Computed values

| compound | space group | case | experimental value | theory | remark | result |
|---|---|---|---|---|---|---|
| perovskite CrScO$_3$ | - | - | - | HSE | - | Young's modulus in HSE06 282 GPa; shear modulus 109.4 GPa; bulk modulus in HSE06 221 GPa; polycrystalline Poisson's ratio 0.287 |
| Mn2Al3 | P4132 | - | - | r²SCAN | - | bulk modulus 85 GPa |
| monoclinic VNiO$_4$ | C2/c | - | - | r²SCAN | - | density 4.35 g/cm³; energy above competing phases 61 meV/atom; cohesive energy 5.30 eV/atom |
| Ba5Ru2O10 | P63/mmc | - | - | HSE | - | calculated least direct gap 2.34 eV |
| B2 IrSc | Pm$\bar{3}$m | - | - | r²SCAN | - | bulk modulus 181 GPa |
| rhombohedral InFeF$_6$ | R$\bar{3}$ | - | - | r2SCAN+U | - | formation energy -2.72 eV/atom |
| Li2Pt2H5 | Imma | - | - | r²SCAN | - | mass that the first step gives off as H2 0.11 % |
| rock-salt LaSe | - | - | formation enthalpy = -405 kJ/mol (cubic, 298 K) | r²SCAN | - | formation energy -2.24 eV/atom |
| triclinic Fe$_{13}$Si$_2$ | P$\bar{1}$ | - | - | r²SCAN | - | largest atomic moment 2.75 μB; magnetisation 2.19 T; size of the spin polarisation at Fermi level 30 %; lead of parallel spins over the best other order 55 meV per magnetic atom |
| rhombohedral CrAgS$_2$ | R3m | - | - | the RPA on the spins' coupling (on r2SCAN+U's orbitals) | too small to rank the orders | lead of parallel spins by the RPA 1 meV per magnetic atom |
| Ca5Ir19P12 | P-62m | - | - | r²SCAN | - | shear modulus 78 GPa; Young's modulus 209 GPa |
| beta-ZnC$_2$O$_4$ | - | - | - | r2SCAN+rVV10 | - | magnetic moment 0.00 μB/atom |
| Sr2OTe | P4/nmm | - | - | derived from DFT (r2SCAN) | - | band gap of the r2SCAN run from which G0W0 starts 2.40 eV |
| Zn5SeS4 | I-4m2 | - | - | r2SCANh | - | calculated band gap 3.07 eV |
| K2NiF4-type RuBa$_2$O$_4$ | I4/mmm | - | - | PBEsol+DMFT at 600 K | - | magnetic ions' share of the states at the poorer edge of that gap 0.00 % |
| ZrFe5Si3 | P21/m | (102) surface | - | r²SCAN | - | surface energy 2.16 J/m2 |